DFT (PBEsol) gives TiCs3S4 (Pmm2) a formation energy from the elements of -1.31 eV/atom.
DFT-LDA predicts that NiUSi (Pnma) (compare: mixture) has a DFT-LDA atomic volume of 14.80 Å^3/atom, an energy of formation ΔE_f (DFT-LDA) of -0.511 eV/atom and a LDA max. site moment of 0.00 μB.
HSE06 hybrid DFT predicts that InTeI (P21/c) has a calculated E_g (direct) of 2.41 eV.
PBE0 with 17% exact exchange gives AlNaS2 (R-3m) (share: 17) a PBE0 band gap with 17% exact exchange of 3.72 eV.
r2SCAN meta-GGA predicts that TlCl2 (I4_1/a) has a calculated E_g (direct) of 2.53 eV.
r2SCAN+rVV10 gives CdMg4CaN4 (P-3m1) a formation energy from the elements of -0.73 eV/atom.
r2SCAN meta-GGA gives Be4NbY2S (R3m) a modulus of elasticity in shear of 65 GPa and a modulus of elasticity in tension of 161 GPa.
r2SCAN meta-GGA gives Ir3RhGe2Si2 (Pm) a cell volume per atom of 14.8 Å^3/atom.
r2SCAN+rVV10 gives RbReO4 (I41/a) a mass density of 5.15 g cm⁻³ and an E_coh per atom of 5.43 eV/atom. When it is measured, the density is 4.99 g/cm³ (H0_4).
r2SCAN+rVV10 predicts that Ca3LiN (Pm-3m) has a cell volume per atom of 24.6 Å^3/atom.
r2SCAN meta-GGA gives Be2PN3 (Cc) a formation energy from the elements of -1.17 eV/atom.
r2SCAN+U+rVV10 gives InVCl3 (P63/mmc) a cell volume per atom of 24.4 Å^3/atom.
r2SCAN with independent particles and HSE06's gap, at 589 nm predicts that WRb2NF5 (I4mm) (gap: HSE06, wavelength: 589, thickness: 500) has a sub-direct-gap refractive index n(589 nm) of 1.58 and a refractive-index anisotropy Δn at 589 nm (when below the direct energy gap) of 0.194.
r2SCAN+rVV10 gives Tl2Pt3S4 (R-3m) a mass density of 8.51 g cm⁻³, an energy above the convex hull of competing phases of 123 meV per atom and an E_coh per atom of 4.31 eV/atom.
r2SCAN+rVV10 predicts that CrSI (P2_1/m) has a cell volume per atom of 25.5 Å^3/atom.
r2SCAN meta-GGA predicts that TlS (Pa-3) has a formation energy from the elements of -0.23 eV/atom. Experiment gives TlS (I4/mcm) a formation enthalpy of -52.72 kJ/mol (298 K).
HSEsol gives PdAg2Br6 (R-3) a formation energy from the elements of -0.39 eV/atom.
HSEsol gives AcNaS2 (P6_3/mmc) a calculated VBM–CBM gap of 3.30 eV.
r2SCAN+U predicts that YFeB2O6 (R32) has a cell volume per atom of 10.4 Å^3/atom.
DD-r2SCANH predicts that BC2N (Pm) has a calculated VBM–CBM gap of 1.40 eV. In the lab, BC2N (phase not stated) shows a band gap of 2.0 eV.
HSE06 hybrid DFT predicts that RhPdKF6 (Pmmm) has a largest atomic magnetic moment of 1.37 μB, a magnetic polarization J of 0.00 T and an energy of the lowest non-ferromagnetic order relative to the ferromagnetic state of -108 meV per magnetic atom.
LAK gives Al2LiNa4P (P-6m2) a formation energy from the elements of -0.26 eV/atom.
r2SCAN+rVV10 predicts that VMnLa2O6 (R-3) has a largest atomic magnetic moment of 3.86 μB, a magnetic polarization J of 0.58 T, an absolute spin polarisation at the Fermi level of 100 % and an energy of the lowest non-ferromagnetic order relative to the ferromagnetic state of 10 meV per magnetic atom.
HSE06 hybrid DFT predicts that PdKRb (F-43m) has a calculated E_g (direct) of 1.11 eV.